Simulation summary

According to DFT (PBEsol), tetragonal intermetallic PtNi5Ga2 (I4/mmm, tetragonal) has a lattice parameter a of 5.098 Å and a length of lattice vector c of 7.225 Å.

At the r2SCAN meta-GGA level, a neutral Pd vacancy in Ca4PdAg (P4/mmm) (24-atom cell, from the pure elements) shows a formation enthalpy of 1.99 eV.

According to DFT (PBEsol), Y at the Ir position (site 2 of 2) in tetragonal intermetallic FeIr3 (P4/mmm, tetragonal) (1 in every 24 substituted) has a DOS within ~0.4 eV of E_F of 1.087 states/eV per atom, a spin polarisation in the vicinity of the Fermi level of 2.00 %, a M_tot per cell of 0.198 Bohr magnetons and a highest spin magnetic moment among all atomic sites of 2.350 Bohr magnetons.

According to MS0, the (10-10) face of rhombohedral lanthanum nickel aluminum germanide (LaNiAl4Ge2) (R-3m, rhombohedral) (5.9 Å thick film) has a DOS within ~0.2 eV of E_F of 0.474 states/eV per atom.

According to r2SCAN meta-GGA, Se at the Te position in rhombohedral hafnium telluride (Hf2Te3) (R-3, rhombohedral) (1 in every 18 substituted) has a DOS within ~0.4 eV of E_F of 0.447 states/eV per atom.

According to DFT-LDA, the (11-20) face of rhombohedral strontium magnesium selenide (SrMgSe2) (R-3m, rhombohedral) (10.3 Å thick film) has an EA of 3.13 eV.

At the DFT (PBEsol) level, monoclinic intermetallic CaLa2CoBi (P2/m, monoclinic) shows a DOS within ~0.4 eV of E_F of 0.610 states/eV per atom.

At the PET-OMat-S (machine-learned potential) level, Zn at the In position in tetragonal intermetallic MgPt2In (P4/mmm, tetragonal) (1 in every 8 substituted) shows a substitution energy E_sub of -0.25 eV.

According to HSE06 hybrid DFT, a (110) slab of intermetallic Mg2Sc3Ni2 (roughly 11 angstroms thick, using the ordered phase's crystallographic axes, outermost magnesium atoms replaced by lithium) (remark: doubtful) has an electron work function of 3.35 eV.

At the DFT (PBEsol) level, the (010) surface of NaAuSe2 (P21/c) (8.4 Å film) shows an ionisation energy of 4.75 eV.

According to r2SCAN meta-GGA, rhombohedral BaO2F (R3m, rhombohedral) has a lattice parameter a of 4.768 Å and a length of lattice vector c of 9.457 Å.

At the DFT-LDA level, the (10-11) surface of RuIr3 (P63/mmc) (9.6 Å film) shows an electron work function of 5.22 eV.